Simulation summary

## diamond-cubic Ge (Fd-3m), C on Ge's site next to a vacancy of Ge, at the measured lattice, charge -1, spin 1/2, about Cs symmetry, nucleus: Ge with 4 Ge at 2.44 to 2.45 Å, 6.43 Å from the atom with the most spin
PBEsol on HSE06 geometries results
remark: sensitive to the k-mesh; the isotropic part lacks core polarization
a_iso(⁷³Ge): -1.60 MHz
⁷³Ge axial hyperfine parameter b (defined by A∥ = a + 2b): -0.80 MHz

## zinc-blende SiGe (F-43m), interstitial vanadium (V, which isn't a vacancy), an ordered alloy, charge +2, spin 3/2, about Td symmetry, nucleus: Ge with 4 Si at 2.39 to 2.40 Å, 4.91 Å from the atom with the most spin, mean of 4 alike
PBEsol on HSE06 geometries results
remark: the isotropic part lacks core polarization
a_iso(⁷³Ge): -3.20 MHz
⁷³Ge axial hyperfine parameter b (defined by A∥ = a + 2b): -0.45 MHz

## α-quartz GeO2 (P3121), Hf on Ge's site next to interstitial H, charge 0, spin 1/2, about C1 symmetry, nucleus: Ge with 4 O at 1.76 to 2.18 Å, with the most spin
DD-PBE0 on HSE06 geometries results
remark: this charge is never the stable one; the isotropic part lacks core polarization
a_iso(⁷³Ge): -571 MHz
⁷³Ge axial hyperfine parameter b (defined by A∥ = a + 2b): -16.2 MHz

## corundum (aluminium oxide), C_O–Ge_Al complex, charge 0, spin 1/2, about C1 symmetry, nucleus: Ge with 1 C at 1.83 Å and 5 O at 1.88 to 2.09 Å, part of the defect, 1.83 Å from the atom with the most spin
PBEsol on HSE06 geometries results
remark: the isotropic part lacks core polarization
a_iso(⁷³Ge): 27.1 MHz
⁷³Ge axial hyperfine parameter b (defined by A∥ = a + 2b): -0.98 MHz

## monoclinic ZrO2 (P21/c), Ge on Zr's site next to La on Zr's site, charge 0, spin 1/2, about C1 symmetry, nucleus: Ge with 6 O at 1.87 to 2.03 Å, part of the defect, 2.92 Å from the atom with the most spin
HSE06 hybrid DFT results
remark: a lower, rearranged state exists; the isotropic part lacks core polarization
a_iso(⁷³Ge): 5.09 MHz
⁷³Ge axial hyperfine parameter b (defined by A∥ = a + 2b): 0.18 MHz

## w-aluminium nitride, Ca_Al–Ge_Al complex, charge -1, spin 1/2, about C1 symmetry, nucleus: Ge with 4 N at 1.88 to 2.01 Å, part of the defect and with the most spin
PBEsol on HSE06 geometries results
remark: this charge is never the stable one; the isotropic part lacks core polarization
a_iso(⁷³Ge): -450 MHz
⁷³Ge axial hyperfine parameter b (defined by A∥ = a + 2b): -7.06 MHz